We ran RPBE on rescaled rev-vdW-DF2 geometries on inward migration of oxygen at the Al/Co-terminated (110) surface of CoAl (O overlayer of areal density 10.3 nm⁻² (7 atoms per cell), most weakly held atom penetrating from its optimal site no more than 2.15 Å beneath the surface to its optimal site 2.15 to 4.3 Å beneath it, remainder left adsorbed) (remark: not checked against measurements; metastable, as a structure with another adatom moved lies lower; not the effective barrier, as the route passes a lower minimum that would trap the atom) and found that its ETS − EIS without zero-point energy is 1.30 eV.
When inward migration of carbon at the Al/Rh-terminated (110) surface of RhAl (C areal density 1.3 nm⁻², from the energetically preferred site in the top 2.15 Å to that 2.15–4.3 Å below the surface) is calculated with BEEF-vdW on rescaled rev-vdW-DF2 geometries (remark: not checked against measurements; not the effective barrier, as the route passes a lower minimum that would trap the atom), the ETS − EIS without zero-point energy is 1.61 eV.
We ran r2SCAN+rVV10 on rescaled rev-vdW-DF2 geometries on outward transport of oxygen atoms at the IrSi (011) facet terminated by silicon (with b < a < c, the weakest-bound member of an adsorbed layer of O at 5.1 atoms/nm² (4 per cell), the others staying on the surface, from the most stable site 2.15–4.3 Å beneath the surface to the most stable site in the first 2.15 Å beneath it) (remark: not checked against measurements; the layer reconstructs the surface, and other reconstructions may be lower; a whole plane shifted sideways, so it may depend on the slab's size; metastable, as a structure with another adatom moved lies lower; the saddle leads to a state with a displaced host atom; the saddle leads to a state with another adatom moved; not the effective barrier, as the route passes a lower minimum that would trap the atom) and found that its ETS − EIS without zero-point energy is 0.83 eV.
When oxygen outdiffusion at the rhodium (100) surface (O overlayer of areal density 10.4 nm⁻² (6 atoms per cell), most weakly held atom rising from its optimal site 2.15 to 4.3 Å beneath the surface to its optimal site no more than 2.15 Å beneath it, remainder left adsorbed) is calculated with r2SCAN+rVV10 on rescaled rev-vdW-DF2 geometries (remark: not checked against measurements; the layer reconstructs the surface, and other reconstructions may be lower; not the effective barrier, as the route passes a lower minimum that would trap the atom), the ETS − EIS without zero-point energy is 1.29 eV.
When inward migration of hydrogen at the Ni/Si-terminated (010) surface of NiSi (with b < a < c, the weakest-bound member of an adsorbed layer of H at 10.4 atoms/nm² (6 per cell), the others staying on the surface, from the most stable site in the first 2.15 Å beneath the surface to the most stable site 2.15–4.3 Å beneath it) is calculated with rev-vdW-DF2 (remark: not checked against measurements; not the effective barrier, as the route passes a lower minimum that would trap the atom), the ETS − EIS without zero-point energy is 0.28 eV.
When O diffusion into the Al-terminated NiAl(100) surface (O overlayer of areal density 10.6 nm⁻² (7 atoms per cell), most weakly held atom penetrating from its optimal site no more than 2.15 Å beneath the surface to its optimal site 2.15 to 4.3 Å beneath it, remainder left adsorbed) is calculated with r2SCAN+rVV10 on rescaled rev-vdW-DF2 geometries (remark: not checked against measurements; the layer reconstructs the surface, and other reconstructions may be lower; a whole plane shifted sideways, so it may depend on the slab's size; metastable, as a structure with a displaced host atom lies lower; the saddle leads to a state with a displaced host atom; not the effective barrier, as the route passes a lower minimum that would trap the atom), the ETS − EIS without zero-point energy is 1.83 eV.
When inward diffusion of H at the TiN(100) surface (H overlayer of areal density 9.8 nm⁻² (7 atoms per cell), most weakly held atom penetrating from its optimal site no more than 2.15 Å beneath the surface to its optimal site 2.15 to 4.3 Å beneath it, remainder left adsorbed) is calculated with RPBE on rescaled rev-vdW-DF2 geometries (remark: not checked against measurements; metastable, as a structure with two adatoms bonded lies lower; not the effective barrier, as the route passes a lower minimum that would trap the atom), the ETS − EIS without zero-point energy is 1.52 eV.
We ran RPBE on rescaled rev-vdW-DF2 geometries on N diffusion into the Al-terminated Al₃Ti(110) surface (N overlayer of areal density 10.0 nm⁻² (7 atoms per cell), most weakly held atom penetrating from its optimal site no more than 2.15 Å beneath the surface to its optimal site 2.15 to 5 Å beneath it, remainder left adsorbed) (remark: not checked against measurements; the layer reconstructs the surface, and other reconstructions may be lower; a whole plane shifted sideways, so it may depend on the slab's size; metastable, as a structure with a displaced host atom lies lower; the saddle leads to a state with a displaced host atom; not the effective barrier, as the route passes a lower minimum that would trap the atom) and found that its ETS − EIS without zero-point energy is 1.55 eV.
We ran rev-vdW-DF2 on outward transport of chlorine atoms at the TaSi₂ (10-12) facet terminated by silicon (Cl areal density 1.0 nm⁻², from the energetically preferred site 2.15–4.3 Å below the surface to that in the top 2.15 Å) (remark: not checked against measurements; metastable, as a structure with a displaced host atom lies over 1 eV lower; the saddle leads to a state with a displaced host atom; not the effective barrier, as the route passes a lower minimum that would trap the atom) and found that its ETS − EIS without zero-point energy is 0.01 eV.
We ran RPBE on rescaled rev-vdW-DF2 geometries on O diffusion into the Si-terminated NbSi₂(10-12) surface (O overlayer of areal density 9.8 nm⁻² (10 atoms per cell), most weakly held atom penetrating from its optimal site no more than 2.15 Å beneath the surface to its optimal site 2.15 to 4.3 Å beneath it, remainder left adsorbed) (remark: not checked against measurements; the layer reconstructs the surface, and other reconstructions may be lower; metastable, as a structure with another adatom moved lies lower; not the effective barrier, as the route passes a lower minimum that would trap the atom) and found that its ETS − EIS without zero-point energy is 3.14 eV.
When fluorine outdiffusion at the palladium (111) surface (F_sub → F_ads between lowest-energy sites, starting depth ≤ 2.15 Å, weakest-bound of 6 adatoms per cell (10.1 nm⁻²), the rest coadsorbed) is calculated with r2SCAN+rVV10 on rescaled rev-vdW-DF2 geometries (remark: not checked against measurements; a host atom moved far off its site; metastable, as a structure with a displaced host atom lies lower; the saddle leads to a state with a displaced host atom; not the effective barrier, as the route passes a lower minimum that would trap the atom), the ETS − EIS without zero-point energy is 0.09 eV.
We ran RPBE on rescaled rev-vdW-DF2 geometries on F diffusion into the Si-terminated ZrSi₂(021) surface (axes c < a < b, the most weakly bound atom of an adsorbed layer of 4.9 F atoms/nm² (3 per cell), with the others left on the surface, from its most stable site up to 2.58 Å deep to that 2.58 to 5.16 Å deep) (remark: not checked against measurements; metastable, as a structure with another adatom moved lies lower; the saddle leads to a state with another adatom moved; not the effective barrier, as the route passes a lower minimum that would trap the atom) and found that its ETS − EIS without zero-point energy is 0.34 eV.
When outward diffusion of O at the Si-terminated C49-TiSi2(021) surface (axes a < c < b, the most weakly bound atom of an adsorbed layer of 9.8 O atoms/nm² (8 per cell), with the others left on the surface, from its most stable site up to 2.37 Å deep to that on the surface) is calculated with BEEF-vdW on rescaled rev-vdW-DF2 geometries (remark: not checked against measurements; the real surface would probably be partly covered by its own adatoms; the layer reconstructs the surface, and other reconstructions may be lower; a whole plane shifted sideways, so it may depend on the slab's size; metastable, as a structure with another adatom moved lies over 1 eV lower; the highest saddle may be that of a move along the surface; not the effective barrier, as the route passes a lower minimum that would trap the atom), the ETS − EIS without zero-point energy is 0.37 eV.